Calculated properties

[MACE-MPA-0 (machine-learned potential)] Ta₂NbWC₄ (tantalum niobium tungsten carbide) in P6̄m2, -1% equibiaxial strain in (0001): strain energy = 4.238 meV/atom, mean in-plane normal stress in the tension-positive convention = -6.225 GPa
[r2SCAN] Sc₂In₂AlN₅ (scandium indium aluminum nitride) in C2/m, uniaxial strain ε = +0.75% along [010]: lattice parameter along the a axis = 10.59 Å, lattice parameter b = 3.208 Å, c = 7.764 Å, density ρ = 6.061 g/cm³, average nearest-neighbor distance = 2.179 Å, minimum first-shell distance around In = 2.219 Å
[Stillinger-Weber (force field)] WMoS₄ (tungsten molybdenum sulfide), two-dimensional (2D) nanosheet (remark: without LO-TO splitting): highest optical phonon frequency at Γ = 498 cm-1
[PBE] SbNbTe5 in Pm: formation energy per atom = 0.07 eV per atom
[r2SCAN] Th2Sn3Bi3 in R-3m, -3% uniaxial strain along [0001]: V/N = 28.3 Å³ per atom
[GFN1-xTB (tight binding)] Si in C2/m: B0 = 73 GPa [observed: Si (Fd-3m): bulk modulus 97.8 GPa]
[PBE] In2CS in P3m1: V/N = 21.4 Å³ per atom
[HSE06] GeBiSbTe4, sheet (remark: doubtful): ionisation energy = 5.33 eV